## Hg3Te2Se [Imm2]
hybrid DFT (HSE06) results
calculated Eg^SOC: 0.00 eV

## SrPa2Se5 [I4/mcm]
r2SCAN+rVV10 results
N(EF) with SOC: 0.74 per eV per atom

## TlBa2(OH)7 [C2/c]
DFT (r2SCAN) results
average Bader volume of Tl: 16.1 Å³
average Bader volume of Ba: 24.7 Å³
average Bader volume of O: 17.2 Å³
average Bader volume of H: 2.4 Å³

## Ni2VSe4 [P-42m]
r2SCAN+rVV10 results
modulus of elasticity in shear: 13.5 GPa
modulus of elasticity: 34.6 GPa
Poisson's ratio: 0.29
crystal density: 5.14 g/cm^3
incompressibility K: 23.5 GPa
universal anisotropy index A^U: 3.0

## Ba3SrGe2O8 [P-3m1]
r2SCAN + SOC results
spin splitting of the valence band: 0.00 meV
spin-splitting coefficient αVB: 0.00 eV Å
conduction-electron spin splitting: 0.00 meV
spin-splitting parameter α of the conduction band: 0.00 eV Å

## ZrTi3Nb [C2/m]
DFT (r2SCAN) results
zirconium 4d occupation number per atom: 3.2
mean energy of the filled zirconium 4d states measured from the Fermi level: -1.38 eV
titanium 3d occupation number per atom: 2.9
mean energy of the filled titanium 3d states measured from the Fermi level: -1.19 eV
niobium 4d occupation number per atom: 4.5
mean energy of the filled niobium 4d states measured from the Fermi level: -1.59 eV

## Ti2IrSi2 [P4/mbm]
DFT (r2SCAN) results
V/N: 14.6 Å3/atom

## SrZn2InAl [I4mm]
DFT (r2SCAN) results
(ρλ)_max (worst transport axis): 13.7 ×10⁻¹⁶ Ω m²

## Li2BiIO6 [R-3]
hybrid DFT (HSE06) results
calculated VBM–CBM gap: 3.23 eV

## Li4TlBr5 [P3m1]
r2SCAN+rVV10 shifted to the HSE06 gap results
E_onset (direct absorption, α = 1/μm): 3.71 eV
calculated offset of the absorption onset above the band gap: 0.50 eV
E_onset (direct absorption, α = 10/μm): 4.80 eV
α_dir(589 nm): 0.00 per μm
photovoltaic efficiency limit of a 0.5 μm film from direct optical transitions: 0.6 %

## C9H10N2O [P-1]
r2SCAN+rVV10 results
shortest H–O distance: 1.00 Å
shortest C–H distance: 1.08 Å
shortest C–N distance: 1.33 Å
minimum C–C interatomic distance: 1.37 Å

## NiV2Te2O10 [P-1]
r2SCAN+U results
elastic stiffness constant C45: 2.0 GPa
elastic stiffness constant C46: 3.1 GPa
elastic stiffness constant C56: 1.6 GPa

## BeSeO4·4H2O [Cmce]
r2SCAN+rVV10 results
shortest H–O distance: 0.99 Å
shortest Be–O distance: 1.60 Å
shortest Se–O distance: 1.65 Å

## KTlCu2Cl6 [R-3]
r2SCAN+rVV10 results
energy above the convex hull: 118 meV per atom
atomisation energy per atom: 3.03 eV/atom
crystal density: 3.63 g/cm^3
energy of formation including the spin-orbit interaction: -1.077 eV/atom

## Ag2ZrBr6 [R-3]
r2SCAN + SOC results
spin splitting of the valence band: 0.00 meV
spin-splitting coefficient αVB: 0.00 eV Å
conduction-electron spin splitting: 0.00 meV
spin-splitting parameter α of the conduction band: 0.00 eV Å

## La3Co4Ge4 [C2/m]
DFT (r2SCAN) results
V/N: 19.9 Å3/atom

## Ca3SbP [Pmmn]
r2SCAN+rVV10 results
average Bader volume of Ca: 15.6 Å³
average Bader volume of Sb: 55.5 Å³
average Bader volume of P: 40.7 Å³

## VNiRhIr [Pmmm]
DFT (r2SCAN) results
density of states at the Fermi level: 0.61 per eV per atom

## SrPdAg4 [P-6m2]
DFT (r2SCAN) results
modulus of elasticity in shear: 31.3 GPa
modulus of elasticity: 83.1 GPa
Poisson's ratio: 0.33
crystal density: 8.32 g/cm^3
incompressibility K: 79.8 GPa
universal anisotropy index A^U: 0.08

## PrCoSb2 [P4/nmm]
DFT (r2SCAN) results
remark: 4f moments left out
logarithmic volume derivative of the magnetic moment: 1.12
incompressibility K: 71.9 GPa

## K3NpSb2Te6 [C2/m]
r2SCAN+rVV10 results
average partial charge on potassium by Bader partitioning: 0.79 e
average partial charge on neptunium by Bader partitioning: 1.67 e
average partial charge on antimony by Bader partitioning: 0.75 e
average partial charge on tellurium by Bader partitioning: -0.92 e

## diiron carbide [Pnnm]
DFT (r2SCAN) results
iron 3d density of states at the Fermi energy per eV per iron atom: 0.71
carbon 2p density of states at the Fermi energy per eV per carbon atom: 0.084

## MgCr2S4 [P-3m1]
r2SCAN+rVV10 results
energy above the convex hull: 89 meV per atom
atomisation energy per atom: 4.25 eV/atom
crystal density: 3.49 g/cm^3

## BaCa4Pd5 [P4/mmm]
DFT (r2SCAN) results
elastic stiffness constant C11: 83.3 GPa
elastic stiffness constant C12: 38.1 GPa
elastic stiffness constant C13: 43.3 GPa
elastic stiffness constant C33: 87.8 GPa
elastic stiffness constant C44: 20.3 GPa
elastic stiffness constant C66: 25.0 GPa

## Rh5Sn2Ge [Pbam]
DFT (r2SCAN) results
interband contribution to ε2 at 3 eV: 11
interband contribution to ε2 at 5 eV: 8.7

## Sc2Si3 [Fdd2]
DFT (r2SCAN) results
elastic stiffness constant C44: 48.0 GPa
elastic stiffness constant C55: 50.9 GPa
elastic stiffness constant C66: 63.2 GPa

## Ta3WB4 [Pm]
DFT (r2SCAN) results
(ρλ)_max (worst transport axis): 16.3 ×10⁻¹⁶ Ω m²

## ScZr2Ge2 [P4/mbm]
DFT (r2SCAN) results
average Bader volume of Sc: 12.6 Å³
average Bader volume of Zr: 17.9 Å³
average Bader volume of Ge: 24.7 Å³

## CaHfWO6 [P-31c]
DFT (r2SCAN) results
∂Eg/∂p: 10.2 meV/GPa
calculated change in band gap per unit volumetric strain: -0.96 eV
calculated hydrostatic deformation potential of the lowest direct gap (dE/d ln V): -0.39 eV
incompressibility K: 94.7 GPa

## Ba3Au4 [Immm]
DFT (r2SCAN) results
average Bader volume of Ba: 29.1 Å³
average Bader volume of Au: 34.0 Å³

## KAgHgSe2 [C2/m]
r2SCAN+rVV10 results
calculated direct gap Eg,dir with spin-orbit coupling included: 0.41 eV

## CaCo2SiP [I4mm]
DFT (r2SCAN) results
average Bader volume of Ca: 12.0 Å³
average Bader volume of Co: 13.0 Å³
average Bader volume of Si: 15.3 Å³
average Bader volume of P: 18.2 Å³